Computed values

We ran HSE06 hybrid DFT on tetragonal intermetallic Ca4AgZn (P4/mmm) (remark: doubtful: it includes the strain energy of another functional's geometry) and found that its formation energy is -0.15 eV per atom.